First-principles data

clean copper (111) surface, reaction Co(CO)3(NO) → Co(CO)2(NO)* + CO* at a full inhibitor layer of butanethiol (bound by BuSH → C4H9S* + ½ H2; 6.1 per nm²), less one molecule per cell,, 1.48 nm² cell
functional: r²SCAN+rVV10
remark: the inhibitors move aside, over an unknown barrier
Bader charge of the reacting Cu atom at the transition state: 0.12 e
Bader charge of the reacting Co atom at the transition state: 0.65 e
Bader charge of the reacting C atom at the transition state: 0.76 e